First-principles data

compound  symmetry  system  theory  remark  result
benzaldehyde adsorbed on bare monoclinic WO3(001)  -  coverage 0.92 per nm², intact  HSE06-D3//r2SCAN+rVV10  -  adsorption energy (negative if bound) -1.23 eV
gas-phase reaction Cd(OEt)2 → Cd(OH)(OEt) + C2H4  -  -  CCSD(T)//PBE0-D3(BJ)  not checked against measurements  reaction enthalpy at 298 K 47.8 kJ/mol
W(110) with 0.9 Cl/nm² on the terrace  -  etch step *WO2 + *Cl → WO2Cl(g) (the W is an adatom, and takes Cl from the terrace), 1.13 nm² cell  r2SCAN+rVV10  -  W-Cl separation at the saddle point (bond formed in the reaction) 3.01 Å; length of the shortest of 3 scissile W-Cl bonds in the transition-state geometry 2.92 Å; W–Cl separation at the saddle point (longest of 3 bonds broken in the reaction) 4.90 Å; lower bound on ν‡, the imaginary frequency at the saddle point 123 1/cm
H/Si(110) surface, H-covered everywhere but the reaction site  -  reaction SiH3Cl(g) → SiH2Cl* + H* (dissociative adsorption) at two top atoms that surface each other across a trough (bare Si and bare Si), 1.25 nm² cell  transition-state theory on RPBE//r2SCAN+rVV10  r2SCAN+rVV10 missed its lab check on barriers  log10 of the rate in s⁻¹ per unoccupied site for gas-phase reactant at 1 Torr crossing the barrier at 400 °C -1.1; log10 of the rate in s⁻¹ per unoccupied site for gas-phase reactant at 1 Torr crossing the barrier at 600 °C -0.3; log10 of the rate in s⁻¹ per unoccupied site for gas-phase reactant at 1 Torr crossing the barrier at 800 °C 0.4; log10 of the rate in s⁻¹ per unoccupied site for gas-phase reactant at 1 Torr crossing the barrier at 1000 °C 0.8
β-Si3N4  P63/m  P on Si's site next to a vacancy of N, charge -1, spin 1/2, on the N site with 3 Si at a mean 1.74 Å, about C1 symmetry, nucleus: Si with 3 N at 1.78 to 1.83 Å, 2.82 Å from the atom with the most spin  r2SCAN on HSE06 geometries  this charge is never the stable one  ∫(ρ↑ − ρ↓) dV over the atom's Voronoi cell 0.201 electrons
neutral Si–N hydrolysis of Si(OH)3-NH2 (Si3N4 cluster model) in water  -  no further explicit waters, etchant at 1 mol/L, associative path  B3LYP-D4/C-PCM  this method missed its lab check; ωB97M-V's Si-N barriers are far below those from measured etch rates  G(top) − G(bottom) at 25 °C for the two points that set the ωB97M-V barrier 91.5 kJ/mol
Al(C2H5)Cl2 adsorbate on Al3Ta(110), Al-terminated  -  -  rev-vdW-DF2  -  shortest Al–Ta bond length between adsorbate and surface 2.80 Å; minimum Al-Al bond length between adsorbate and surface 2.99 Å; shortest Cl–Al bond length between adsorbate and surface 2.35 Å; r(Al–C) within the adsorbate 1.99 Å; carbon–carbon bond length in the adsorbate 1.53 Å; longest Al–Cl bond in the adsorbed species 2.40 Å
Ge  -  titanium substitutional (Ti_{Ge}), neutral, 1e20 defects/cm³  HSE06 (partly with r2SCAN force constants) + T-matrix and Boltzmann transport  the same calculation in r2SCAN missed its lab check; from a small supercell, whose images affect the defect strongly  average inverse phonon lifetime due to defects at 0.5 THz 0.12 ns⁻¹; average inverse phonon lifetime due to defects at 1 THz 2.3 ns⁻¹; average inverse phonon lifetime due to defects at 1.5 THz 22 ns⁻¹; average inverse phonon lifetime due to defects at 2 THz 150 ns⁻¹; average inverse phonon lifetime due to defects at 3 THz 68 ns⁻¹; average inverse phonon lifetime due to defects at 4 THz 15 ns⁻¹
InGaZnO4 (amorphous, quench rate = 270 K/ps)  -  O atom (neighbours Ga at 1.88 Å (which has 3 O), Zn at 2.07 Å (4 O), In at 2.34 Å (6 O), In at 2.39 Å (5 O); 2.88 Å from the defect) at an O vacancy holding one H (charge +1; as H on metal; the missing O was bonded to 1 In and 2 Ga; nearest metals Ga at 1.8 Å, Ga at 2.0 Å, In at 2.5 Å, In at 3.2 Å and Zn at 3.2 Å)  LAK ΔSCF on r2SCAN geometries  not checked against measurements; a learned potential made the glass; includes a lasting rearrangement of the glass; without the cell's charged background, about 0.2 eV higher per unit of positive charge  O 1s core-level binding energy shift relative to the O average in the defect-free film 0.50 eV
the reaction CCCHCC* → CHCC* + C2* on Al-terminated θ-CuAl2(001)  -  -  r2SCAN+rVV10//rev-vdW-DF2  the same calculation in rev-vdW-DF2 missed its lab check  intrinsic activation energy of the surface step, from the adsorbed reactant 0.77 eV
gaseous ZrBr2  -  -  PBE0-D3(BJ)  a ground state's spin is unsure  ΔE(BS singlet − triplet) 16.4 kJ/mol
amorphous ternary oxide containing indium and gallium in a mole ratio of 1 to 1  -  O atom (bonded to 1 In and 2 Ga; to 2 In and 1 Ga without the defect; 2.98 Å from the defect) at an O vacancy holding one H (charge +1; as H on metal; the missing O was bonded to 1 In and 2 Ga; nearest metals Ga at 1.8 Å, Ga at 2.2 Å, In at 2.5 Å, Ga at 2.8 Å and In at 3.6 Å)  HSE06 on r2SCAN geometries  such values missed their lab check; a learned potential made the glass  oxygen-17 quadrupolar coupling C_Q 4.64 MHz
acac_ad + CH3CH2OH_ad → Hacac_ad + CH3CH2O_ad on the (0001) surface of Co  -  Hacac: acetylacetone (enol), acac: acetylacetonate  rev-vdW-DF2  not checked against measurements  ΔE of reaction with adsorbates at infinite separation -0.16 eV
splitting of CH2CH* into CH2* + CH* on the mixed nickel/silicon-terminated NiSi(111) surface  -  -  optB88-vdW//rev-vdW-DF2  not checked against measurements  ΔE of reaction with adsorbates at infinite separation 0.40 eV
Si2N2O  Cmc21  phosphorus dopant on a silicon site (P_{Si}), charge +1, C1 symmetry  r2SCAN  -  d(P–O) at the defect 1.562 Å; net integrated spin magnetization 0 μB
Cu impurity in the Σ19 (116)[1-10] symmetric tilt boundary of bcc molybdenum  -  1.63 solute atoms per nm²  r2SCAN  this method missed its lab check  most negative segregation energy among the sites, from the most stable site in bulk Mo (negative = attractive) -1.39 eV
oxidative attack by H2O2 on the Si–H bond of SiH2F-H in water  -  3 further explicit waters, etchant at 1 mol/L, multistep oxidation  DLPNO-CCSD(T)/CBS//B3LYP-D4 plus ωB97M-V/SMD solvation  this method missed its lab check; no saddle was found, so a constrained structure stands in for it; in ωB97M-V/SMD it lies below a neighboring minimum, so is no barrier from that side  Gibbs free energy of the first transition state (Si-O bond formation) relative to the separated reactants at 25 °C 27.1 kJ/mol
one Ga atom on free-standing pristine monolayer 1H-WSe2  -  where it lands, in a periodic sheet of 81 atoms  HSE06+rVV10 on r2SCAN+rVV10 geometries  the spin state depends on the k-mesh  HOMO energy relative to the vacuum level on the atom's side -3.54 eV; energy of the lowest unoccupied state referenced to the atom-side vacuum level -3.26 eV
In-Ga-Zn oxide (amorphous, 2:1:2 metal atomic ratio)  -  O atom (bonded to 3 In and 1 Zn; 2.80 Å from the defect) at interstitial H (charge -1; as a hydroxyl; nearest metals Zn at 2.6 Å, In at 2.7 Å, In at 2.7 Å, In at 2.8 Å and Zn at 3.0 Å)  LAK on r2SCAN geometries  such values missed their lab check; a learned potential made the glass; metals trap two of the electrons, and in HSE06 such forms are almost never as stable as charge +1; includes a lasting rearrangement of the glass  oxygen-17 quadrupolar coupling C_Q 2.64 MHz
α-cristobalite SiO2(101) with a single-silanol density of 4.9 nm⁻²  -  band of the bend of OH bonded to Si (the highest in wavenumber of 3 such; one mode per cell) at the reacting site after the step O-H* + SiMe2(NMe2)2 → O-SiMe(NMe2)2* + CH4, 1.6 nm² cell  r2SCAN+rVV10  not checked against measurements; the product may have lower forms  integrated IR absorption intensity per cell, polarised along the surface normal 55 km/mol
gas-phase dissociation AlBr3(OMe2)⁺ → AlBr2(OMe2) + Br⁺  -  -  ωB97M-V//ωB97X-D3(BJ)  not checked against measurements  E_diss at 0 K 6.96 eV
amorphous TiO2 with 4.1 OH/nm²  -  dicarbonyl(methylcyclopentadienyl)(nitrosyl)molybdenum adsorbed, 1.46 nm² cell, gas at 10 Pa  transition-state theory on HSE06-D3(BJ)//r2SCAN+rVV10  not checked against measurements; one patch of a glass that a learned potential made  common logarithm of the fraction of sites occupied by the intact molecule at equilibrium at 250 °C, disregarding reactions -3.5
the aqueous equilibrium [Pb(NH2OH)(H2O)5]²⁺ + NH2OH ⇌ [Pb(NH2OH)2(H2O)3]²⁺ + 2 H2O  -  ligand, in any protonation state: hydroxylamine  ωB97M-V/C-PCM//B3LYP-D4 with no outer waters  the same calculation in ωB97M-V/SMD missed its lab check  log10 of the complex formation constant at 25 °C 1.0
bilayer H-MoTe2 with 3R-type AbA BcB stacking  -  sites lettered from the bottom, anions in capitals, doped by two symmetric gates, carriers at 300 K, atoms held fixed, steps are vacuum above minus below, each extrapolated to the plane midway between the outermost atoms  LDA  the same calculation in r2SCAN+rVV10 missed its lab check  potential jump when doped with 3×10¹³ h⁺/cm² -54.5 mV; potential jump when doped with 1×10¹³ h⁺/cm² -64.9 mV; potential jump when doped with 0.3×10¹³ h⁺/cm² -68.1 mV; potential jump at n = p = 0 -69.4 mV; potential step ΔV at 0.3×10¹³ cm⁻² electron doping -65.7 mV; potential step ΔV at 1×10¹³ cm⁻² electron doping -57.9 mV
bare Ru(0001)  -  reaction Hf(NEtMe)4 → Hf(NEtMe)3* + NEtMe* (Hf(NEtMe)4 = tetrakis(ethylmethylamido)hafnium) at a full inhibitor layer of butanal (bound by butanal → C4H7O* + ½ H2; 3.8 per nm²), less one molecule per cell,, 1.57 nm² cell, gas at 10 Pa  transition-state theory on r2SCAN+rVV10  not checked against measurements; with estimated vibrations  log₁₀ of the Arrhenius prefactor for the surface reaction starting from the adsorbed state, in s⁻¹, at 250 °C 9.7; log k (base 10, k in s⁻¹) for the surface reaction from the adsorbed state at 250 °C -2.4
gas-phase reaction GeCl3(NEtMe) → GeCl3 + NEtMe  -  -  PBE0-D3(BJ)  not checked against measurements  enthalpy of bond dissociation at 298 K 283.1 kJ/mol; ΔS(298 K, 1 bar) for the reaction 193 J/(mol K)
gas-phase reaction MgBr2 → MgBr + Br  -  -  a collision-limit estimate on ωB97M-V//PBE0-D3(BJ)  not checked against measurements  maximum possible log10 k∞ at 200 °C, k∞ in s⁻¹ -27.2; maximum possible log10 k∞ at 300 °C, k∞ in s⁻¹ -19.6; maximum possible log10 k∞ at 400 °C, k∞ in s⁻¹ -14.2
gas-phase reaction InCl3(PMe3) → InCl3 + PMe3  -  -  CCSD(T)//PBE0-D3(BJ)  -  enthalpy of bond dissociation at 298 K 139.0 kJ/mol
gas-phase dissociative electron attachment e⁻ + GeMe2(NH2)2 → GeMe2(NH2)⁻ + NH2  -  -  PBE0-D3(BJ)//ωB97X-D3(BJ)  not checked against measurements  thermochemical threshold at 0 K 2.49 eV
the aqueous cleavage of the Si-N bond of Si(OH)3-NHSiF3 (a cluster model of silicon nitride) by H3PO4  -  3 further explicit waters, etchant at 1 mol/L, an alternative to the lowest path found, associative path  r2SCAN-D4/SMD//B3LYP-D4  this method missed its lab check; ωB97M-V's Si-N barriers are far below those from measured etch rates  largest free energy barrier at 25 °C measured from the reactants or any preceding minimum 52.4 kJ/mol
clean Cu(111)  -  surface Cu atom (bonded to 9 Cu, and to Mo of the adsorbate; 0.1 Å below the adsorbate-free surface's top heavy atom; one of 2 alike) beside the adsorbed product of the step MoCl3* → MoCl2* + Cl* (earlier: MoCl5 dissociates at its bond to Cl, then the fragment gives Cl to the face), coverage 1.14 per nm²  RPBE ΔSCF on r2SCAN+rVV10 geometries  its lab check passed, but had no case like this; the product may have lower forms  copper 2p3/2 electron binding energy below the Fermi level after calibration against a single experimental peak 932.84 eV; Cu 2p3/2 binding energy shift relative to the substrate peak 0.03 eV
gas-phase dissociative electron attachment e⁻ + ZnMe2(NMe3) → ZnMe(NMe3) + CH3⁻  -  -  PBE0-D3(BJ)//ωB97X-D3(BJ)  not checked against measurements  thermochemical threshold at 0 K 3.13 eV